## SnSSe (S/Sn/Se, bottom to top) atop monolayer PtSe<sub>2</sub>, AbC BaC stacking, sites lettered from the bottom, anions in capitals, strained to a common lattice
HSE06-D3(BJ) on r2SCAN+rVV10 geometries results
remark: not checked against measurements; sensitive to the layer spacing, which this method didn't relax
ΔE vs. AbC AcB stacking: -9.70 meV per unit cell